Simulation summary

formula  space group  system  theory  ⁶⁹Ga quadrupole coupling constant [MHz]  spin-up minus spin-down electron count in the atom's Voronoi cell [electrons]
wurtzite gallium(III) nitride  P6<sub>3</sub>mc, No. 186  interstitial Rh, charge +1, spin 1, about C3v symmetry, nucleus: Ga with 4 N at 1.84 to 2.13 Å and 1 Rh at 2.30 Å, 2.3 Å from the atom with the most spin, mean of 3 alike  PBEsol on HSE06 geometries  -60.3  -0.003